| compound | space group | expt. | method | result |
|---|---|---|---|---|
| AcNi2Sn2 | Fddd | - | r²SCAN | density 8.78 g/cm³; energy above competing phases 22 meV/atom; cohesive energy 4.38 eV/atom; states at Fermi level 0.74 per eV per atom |
| orthorhombic Ba5Sb4 | Cmce | - | r²SCAN | volume 41.6 Å³/atom |
| anti-bixbyite Mg3N2 | - | band gap 2.8 eV (anti-bixbyite) | HSE06 | calculated least direct gap 2.75 eV |
| hexagonal RaCa2Y6O12 | P-6 | - | r²SCAN | shear modulus 65 GPa; Young's modulus 166 GPa |